Calculated properties

## beta-silicon nitride, substitutional Ge impurity at the N site, nitrogen site having 3 silicon neighbours, mean distance 1.74 Å, excess of spin-up over spin-down worth 1 μB at charge 0 and 0 μB at charge -1, charge 0 relaxed to a metastable form
r²SCAN results
remark: one charge is never the lowest (negative U); it has rearranged away from the named sites; such values missed their lab check
lattice relaxation energy in charge state 0, starting from the relaxed structure of charge state -1: 0.94 eV
lattice relaxation energy in charge state -1, starting from the relaxed structure of charge state 0: 1.36 eV

## monoclinic hafnia in P21/c, #14, substitutional Mo impurity at the Hf site, spin-polarized, total moment 1 μB at charge state -3 and 0 μB at charge state -4, not the lowest-energy structure but a metastable one at charge state -3
HSE06 results
remark: one charge is never the lowest (negative U); such values missed their lab check
lattice relaxation energy in charge state -3, starting from the relaxed structure of charge state -4: 0.93 eV
Huang-Rhys parameter for charge state -3, from the relaxed geometry of charge state -4: 29
effective phonon frequency ħΩ for charge state -3 in the -3/-4 configuration coordinate diagram: 26 meV
lattice relaxation energy in charge state -4, starting from the relaxed structure of charge state -3: 0.88 eV
Huang-Rhys parameter for charge state -4, from the relaxed geometry of charge state -3: 25
effective phonon frequency ħΩ for charge state -4 in the -3/-4 configuration coordinate diagram: 27 meV